First-principles data

Within MACE-MPA-0 (machine-learned potential), VNbO4 (Cmmm) is found to have a volume of 11.6 Å³/atom.

HfZrO4 (P-4m2) (+1% biaxial strain in the (001) plane) was studied in PBE0@PBE, where its calculated band gap equals 6.83 eV.

Within PBE, Al5N2PAs2 (R3m) (-0.8% axial strain in the [0001] direction) is found to have a lattice constant a of 3.648 Å, a lattice constant c of 45.08 Å, a density of 3.296 g/cm³, a mean distance to the nearest neighbour of 2.137 Å, a shortest distance from As to its first shell of neighbours of 2.351 Å and a longest distance from As to its first shell of neighbours of 2.436 Å.

Ba4Bi3 (I-43d) (biaxial ε∥ = -0.75%, (111) plane) was studied in CHGNet 0.3.0 (machine-learned potential), where its energy relative to the unstrained cell equals 0.381 meV/atom and its mean in-plane stress, positive in tension equals -0.169 GPa.

Within GFN1-xTB (tight binding), InGa2P3 (Cc) (remark: without LO-TO splitting) is found to have a top optical phonon of 352 cm-1.

AlAgCu2 (P2/m) was studied in SevenNet-l3i5 (machine-learned potential), where its lowest optical phonon at the zone centre (negative if imaginary) equals 59.66 cm⁻¹.

Within PBEsol, In3GaN4 (P3m1) (biaxial ε∥ = -1%, (0001) plane) is found to have a strain normal to the (0001) plane of 0.689 %.

Co6TiSiGe5 (P6mm) (-1.5% axial strain in the [0001] direction) was studied in SevenNet-l3i5 (machine-learned potential), where its energy relative to the unstrained cell equals 2.733 meV/atom and its uniaxial stress, positive in tension equals -4.600 GPa.

TiGeSi (F222) (-3% uniaxial deformation along [001], cell otherwise fixed) was studied in PBE, where its density of states within about 0.2 eV of the Fermi level equals 0.340 states/eV per atom, its energy relative to the unstrained cell equals 16.59 meV/atom and its uniaxial stress, positive in tension equals -11.89 GPa.

Ga3PAsSb (P3m1) was studied in PBE, where its volume equals 24.8 Å³/atom.

Ti2CN (P4/mmm) was studied in GFN1-xTB (tight binding), where its lowest optical phonon at the zone centre (negative if imaginary) equals 228.6 cm⁻¹.

Within PBE, Al3AsSb2 (P3m1) (+1.5% uniaxial strain along [11-20]) is found to have a volume of 28.2 Å³/atom.

Within PET-OMAD-S (machine-learned potential), BiNiO3 (R3c) (biaxial ε∥ = -1%, (0001) plane) is found to have an energy relative to the unstrained cell of 2.084 meV/atom and a mean in-plane stress, positive in tension of -3.031 GPa.

Within LDA+U, Li2FeO3 (Cmc21) (+1% biaxial strain in the (100) plane) is found to have a net moment of 0.00 μB/atom.

Within PBE, SnGe (P3m1) is found to have a calculated band gap of 0.00 eV.

TiNbN2 (P4/mmm) was studied in LAK, where its density of states within about 0.2 eV of the Fermi level equals 0.449 states/eV per atom.

WMo3O12 (Pm) was studied in WC (remark: doubtful: it includes the strain energy of another functional's geometry), where its energy of formation equals -2.09 eV/atom.

Zn4S3Te (P3m1) was studied in AM05, where its calculated smallest direct gap equals 0.305 eV.

Within PBEsol, Zr3CN2 (P-3m1) (+2.25% axial strain in the [1-100] direction) is found to have a mean transverse strain of -0.524 %.

Within PBEsol, La2ScAlO6 (R-3) is found to have a volume of 11.9 Å³/atom.

HgP4 (P2_1/c) was studied in PBEsol, where its hole mass (harmonic mean over directions) equals 0.243 m_e, its shear modulus (Hill average) equals 20.83 GPa, its Young's modulus (Hill average) equals 54.49 GPa, its Poisson's ratio (Hill average) equals 0.308 and its longitudinal speed of sound in a polycrystal equals 3.810 km/s.

Within MS2, ZrGeO4 (Cmmm) (remark: doubtful: it includes the strain energy of another functional's geometry) is found to have an energy of formation of -2.62 eV/atom.

Within MACE-MPA-0 (machine-learned potential), W2MoO9 (Cmmm) is found to have a shear modulus (Hill average) of 94.67 GPa and a Young's modulus (Hill average) of 236.9 GPa.

Within PBE, MgZn2S2Te (Imm2) (remark: without LO-TO splitting) is found to have a top optical phonon of 332 cm-1.